diamond-cubic Ge (space group Fd-3m) was studied in vdW-DF-cx, where its ν_TO(Γ) equals 286 cm⁻¹ and its ω_LO(Γ) equals 286 cm⁻¹. In experiments on Ge (Fd-3m), the zone-centre TO phonon is 37.7 meV, or 304 cm⁻¹ (diamond, zone-centre optic phonon, LO and TO degenerate) and the zone-centre LO phonon is 9 THz (cubic).